Simulation summary

HfZrW2Ge2 (#107) by BLYP -> electronic DOS in a window of about ±0.2 eV centered on the Fermi energy 0.490 states/eV per atom
TaPd2 (#139) by hybrid DFT (HSE06) -> formation energy -0.60 eV/atom
Ga4Al3N5AsP (#8) by DFT-PBEsol -> electronic DOS in a window of about ±0.4 eV centered on the Fermi energy 0.072 states/eV per atom, mixing energy relative to Ga4Al3N5P2 and Ga4Al3N5As2 in the Cm structure 1.483 meV atom⁻¹
SiBiSe3 (#162) by PET-OMAD-S+D3(BJ) (machine-learned potential) -> isotropic shear modulus μ (Hill approximation) 16.41 GPa, E_VRH 42.36 GPa, elastic constant C11 68.93 GPa, elastic constant C12 26.20 GPa, elastic constant C13 18.11 GPa, elastic constant C33 48.02 GPa